DFT results

Formula	Symmetry	System	Functional	Remark	Result
rhombohedral MgZr₂N (112̄0)	R3m	film thickness 4.9 Å	r2SCAN+rVV10	-	electronic density of states near the Fermi level (within about 0.2 eV) 0.965 states/eV per atom
tetragonal SrIr₂Ge₂	I4/mmm	ruthenium substituting for iridium, sublattice concentration 1/10	AM05	-	electronic density of states near the Fermi level (within about 0.4 eV) 0.299 states/eV per atom
orthorhombic ScGaAlN₃	Cmc2₁	neutral gallium-on-scandium antisite defect, 24 atoms/cell	B3LYP	-	theoretical widest gap in the density of states around EF 4.438 eV; theoretical ε(lowest unoccupied) − ε(highest occupied) 4.438 eV
orthorhombic SrZnGa (100)	Imm2	film thickness 4.6 Å	HSE06	-	theoretical E_gap 0.00 eV
tetragonal CsTl₃Cd₂Ti₂O₈	P4̄	-	PBEsol	doubtful: the cell and its end members may not have kept one structure	ΔH_mix relative to Cs₂CdTiO₄ (I4̄) and Tl₂CdTiO₄ (I4̄) 1.999 meV per atom
dinickel silicide	-	(100)-oriented film, about 8 Å thick, with cobalt in place of the outermost nickel	LDA	-	electronic density of states near the Fermi level (within about 0.2 eV) 0.584 states/eV per atom; spin polarisation near the Fermi level -10.01 %; largest local spin magnetic moment μ_spin 0.271 Bohr magnetons
cubic U₃WN₈	Pm3̄m	-	WC	-	electron band mass 0.87 m_0
rhombohedral Mg₃Ga	R3̄m	-	PET-OMAD-S (machine-learned potential)	without LO-TO splitting	highest phonon wavenumber at q = 0 (without LO–TO splitting) 323 cm⁻¹